According to HSE, a neutral O-site vacancy (V_O) in TlSbO3 [No. 148] (30-atom supercell, elemental reference states) (remark: doubtful: it includes the strain energy of another functional's geometry) has a formation energy of 3.72 eV. At the PET-OMat-S (machine-learned potential) level, a neutral Te-site vacancy (V_Te) (next to 3 Bi and 3 Sb) in a sheet of BiSbTe3 (20-atom supercell, elemental reference states) shows a formation energy of 1.79 eV. At the PET-OMat-S (machine-learned potential) level, a neutral Ca vacancy in CaLaGaSi [Amm2] (28-atom cell, from the pure elements) shows a formation energy of 2.17 eV. At the r2SCAN+D4 level, a neutral P vacancy (site 1 of 2) in P2S7 [P-1] (36-atom cell, P-rich) (remark: doubtful: it includes the strain energy of another functional's geometry) shows a formation energy of 2.05 eV. At the r²SCAN level, a neutral Au-on-Sc antisite in Mg3Sc2Au2Zn [P-4m2] (32-atom cell, from the pure elements) shows a formation energy of 0.87 eV. According to PET-OMAD-S (machine-learned potential), a neutral Te-site vacancy (V_Te) (site 1 of 4) in Ge6SSeTe4 [No. 1] (24-atom supercell, elemental reference states) has a formation energy of 1.95 eV. At the LDA level, a neutral native Rh interstitial (Rh_i) in BaRhAl6 [No. 123] (32-atom supercell, elemental reference states) (remark: doubtful: it includes the strain energy of another functional's geometry) shows a formation energy of -1.80 eV. According to r²SCAN, a neutral W-site vacancy (V_W) (site 2 of 2) in TaNbW2S8 [No. 156] (36-atom supercell, elemental reference states) (remark: doubtful: it includes the strain energy of another functional's geometry) has a formation energy of 5.61 eV.